Calculated properties

Zn₃Si₇P₆ (P4̄2m, no. 111)
functional: LAK
volume per atom: 19.7 A^3/atom